Calculations on CdMgSi2P4 (I-4, #82) (temperature: 300, grain: 50) with DFT-r2SCAN yield a κ_L,c(300 K) from DFT (r2SCAN) + phonon BTE of 12.71 W/(m K). With r2SCAN+rVV10, we obtain for ZrAg2Cs2Se4 (P4_2/mcm, #132) (temperature: 300) a κ_L,c(300 K) from DFT (r2SCAN) + phonon BTE of 0.58 W/(m K). With DFT-r2SCAN, we obtain for Ga4In2O9 (C2/m, #12) (temperature: 300) a κ_L,c(300 K) from DFT (r2SCAN) + phonon BTE of 11.27 W/(m K). With r2SCAN+rVV10, we obtain for InZnAgSe3 (I-42d, #122) (temperature: 300) a κ_L,c(300 K) from DFT (r2SCAN) + phonon BTE of 0.94 W/(m K). Calculations on MgCa3Se4 (Cmmm, #65) (temperature: 300) with DFT-r2SCAN yield a κ_L,c(300 K) from DFT (r2SCAN) + phonon BTE of 5.63 W/(m K). With DFT-r2SCAN, we obtain for GaBe2CuS4 (I-4, #82) (temperature: 300) a κ_L,c(300 K) from DFT (r2SCAN) + phonon BTE of 16.19 W/(m K). When GaCuTe2 (I-42d) is measured, the thermal conductivity is 0.064 W/(cm K) (chalcopyrite). Calculations on chalcopyrite GaCuTe2 (temperature: 300) with DFT-r2SCAN yield a κ_L,c(300 K) from DFT (r2SCAN) + phonon BTE of 11.77 W/(m K). With r2SCAN+rVV10, we obtain for In4Se3S (Cm, #8) (temperature: 300) a κ_L,c(300 K) from DFT (r2SCAN) + phonon BTE of 9.47 W/(m K).